DFT results

[r2SCAN+rVV10] TiBr2, sheet, +2.4% uniaxial strain along a shortest lattice vector (remark: doubtful: the gap is so narrow that the bands may be inverted): mean electron effective mass = 1.56 electron masses
[GGA-PBEsol] Ga2Al2SnO8 [C2/m], +2% biaxial strain in the (100) plane, other dimensions held: mean electron effective mass = 0.30 electron masses
[GLLB-SC] 2H-copper scandium oxide, (0001) in-plane biaxial strain of -2%: mean electron effective mass = 0.72 electron masses
[r²SCAN] Y2ScAlO6 [P-6m2]: mean electron effective mass = 0.88 electron masses
[GGA-PBE] Al5P4As [I-4], -2% biaxial strain in the (001) plane: mean electron effective mass = 0.32 electron masses
[DFT-LDA] AgCuBr2 [P3m1]: mean electron effective mass = 0.10 electron masses
[r2SCAN+D3(BJ)] NbAl2SbO8 [Cm]: mean electron effective mass = 0.63 electron masses
[r²SCAN] ordered Cd0.25Zn0.75O [Amm2]: mean electron effective mass = 0.16 electron masses
[GLLB-SC] ZnSiN2 (zinc silicon nitride) [P3m1]: mean electron effective mass = 0.27 electron masses
[GGA-PBEsol] ZrHfO3Te [Pmm2] (remark: doubtful): mean electron effective mass = 0.57 electron masses
[GGA-PBEsol] ordered Na0.5Li0.5S [P3m1] (remark: doubtful: the differences between the cells may be largely numerical noise or rounding): mean electron effective mass = 0.50 electron masses
[rVV10] AgK2SbBr6 [Fm-3m]: mean electron effective mass = 0.26 electron masses
[GGA-PBEsol] ordered Ga0.75Al0.25P0.25As0.75 [R3m]: mean electron effective mass = 0.07 electron masses
[GGA-PBEsol] ordered LiBa0.5Sr0.5H3 [P4/mmm]: mean electron effective mass = 0.37 electron masses
[PBE+D3] Cd4SSeTe2 [Pm], at 1.5 GPa: mean electron effective mass = 0.06 electron masses
[GGA-PBEsol] Al3P2As [P3m1]: mean electron effective mass = 0.32 electron masses
[revPBE+D3(BJ)] Si5GeN8 [Cc]: mean electron effective mass = 0.60 electron masses
[r2SCAN+rVV10] B3N2P [Amm2]: mean electron effective mass = 0.27 electron masses
[PBE+D4] zabuyelite (dilithium carbonate), (100) in-plane biaxial strain of -2.25%: mean electron effective mass = 2.00 electron masses
[GGA-PBE] CaCu2O2 [C2/c], constrained to the Cu2PbO2 lattice (remark: doubtful): mean electron effective mass = 1.55 electron masses
[GGA-PBEsol] cubic strontium zirconium oxide [Pm-3m]: mean electron effective mass = 0.49 electron masses
[GGA-PBEsol] ordered LaGa0.5Al0.5O3 [R-3]: mean electron effective mass = 1.48 electron masses
[PW91] ordered Mg0.5Zn0.5O [P3m1]: mean electron effective mass = 0.26 electron masses
[DFT-LDA] In5Y3N8 [Cmm2], (001) in-plane biaxial strain of -2.4%: mean electron effective mass = 0.19 electron masses